{"compound": "Mo(CO)₆/NH₃ thermal ALD process for Mo on Mo(321)", "system": "doses: 10 Pa for 2 s then 100 Pa for 10 s, with 5 s purges", "method": "a mean-field microkinetic model on rev-vdW-DF2 (worse than guessing on published processes)", "remark": "this model missed its lab check; every site acts as a step edge in the model; the model has no sink for the precursor's carbon, so any that stays limits growth; saturation is unsure, as dense layers rebuild the surface; unlimited, CVD-like growth from an endless supply of gas, with solid C favoured", "net Mo deposition per ALD cycle at 300 °C [atoms/nm²]": 500, "net Mo deposition per ALD cycle at 400 °C [atoms/nm²]": 5800}